Compound	Symmetry	System	Theory	Remark	Result
intermetallic Cu2InAl3	Fmm2	-	DFT-PBEsol	-	V/N 15.7 Å³/atom
CdZnTe2	Pmn21	(100) surface, 6.8 Å film	PBE0@PBE	-	calculated minimum vertical band gap 3.389 eV
tin silicide (SnSi)	Pmma	(100) surface, 6.4 Å film, hydrogen-capped	DFT-PBEsol	-	WF 4.02 eV
intermetallic MnCo (11-20)	P-6m2	6.1 Å film	DFT (LDA)	doubtful	WF 4.10 eV
intermetallic Y3Ag2AuMg3	Amm2	-	DFT-PBEsol	-	E_f -0.24 eV atom⁻¹
intermetallic ZnAl2	P-3m1	Ga substituting for Al, under -3% of biaxial strain in the (0001) plane ({111} on the underlying cubic axes), 25% Ga	DFT (LDA)	-	density of states within about 0.4 eV of the Fermi energy 0.332 states/eV per atom
Br2Cl3ITi2	Pm	-	optB88-vdW	-	E_f -1.78 eV atom⁻¹
tin silicide (SnSi3)	R3m	under +3% of biaxial strain in the (0001) plane ({111} on the underlying cubic axes)	PBE0	-	calculated largest spacing between adjacent energy levels near the Fermi level 1.163 eV; calculated gap between the highest occupied and lowest unoccupied levels 1.163 eV